First-principles data

compound & system & functional & remark & energy relative to the bulk rutile (P42/mnm) phase [meV per cation] & energy of the crystal that it was cut from relative to the bulk rutile (P42/mnm) phase [meV per cation] \\
\hline
unsupported 3-cation-layer slab model of the brookite TiO2 (010) surface & indexing cell: 9.2 × 5.4 × 5.1 Å, adsorbates: none & r2SCAN on r2SCAN+rVV10 geometries & not checked against measurements; these methods wrongly put other TiO2 phases below rutile & 473.8 & -28.7 \\